Computed values

According to DFT-HSE06, GeSi6C in No. 156 ((0001) biaxial strain, ε = +0.5%) has a lowest optical phonon at the zone centre (negative if imaginary) of 67.97 cm⁻¹.
According to DFT-PBEsol, RbMgBi in No. 129 has an elastic Debye temperature of 160.2 K.